Calculated properties

PET-OMat-S (machine-learned potential) run on NbW₂S₃Se₃ [P3m1], neutral vacant S site (site 3 of 3), 36 atoms per supercell, pure elements as reference (remark: doubtful: it includes the strain energy of another functional's geometry) finished: formation enthalpy = 3.45 eV
r2SCAN+SOC run on Hf₆CuGa₂ [P6̄2m], neutral Ga antisite on the Hf site (14-fold site), 27 atoms per supercell, pure elements as reference finished: formation enthalpy = -0.24 eV
PBEsol run on Cs₂TaBr₆ [Fm3̄m], neutral vacant Ta site, 36 atoms per supercell, pure elements as reference finished: formation enthalpy = 3.55 eV
r2SCAN+D3(BJ) run on SbP [P1̄], neutral P antisite on the Sb site, P-rich environment, 36 atoms per supercell (remark: doubtful: the cells may differ in a second way, such as a distortion that only some of them made, so their differences needn't come from the stated change) finished: formation enthalpy = 0.26 eV
r2SCAN+SOC run on PdAuAg6 [P-6m2], neutral Ag interstitial, 24-atom cell, from the pure elements (remark: doubtful: it includes the strain energy of another functional's geometry) finished: formation enthalpy = 2.74 eV
r2SCAN run on Rh5GaS8 [I-4m2], neutral Rh vacancy (4-fold site), 28-atom cell, from the pure elements finished: formation enthalpy = 0.13 eV
r2SCAN+D3(BJ)+SOC run on ZrPd14Bi [P4/mmm], neutral Pd vacancy (site 3 of 5), 32-atom cell, from the pure elements (remark: doubtful: it includes the strain energy of another functional's geometry) finished: formation enthalpy = 1.88 eV
BEEF-vdW run on CaPd₇ [Fm3̄m], neutral vacant Ca site, Pd-rich environment, 32 atoms per supercell finished: formation enthalpy = 0.94 eV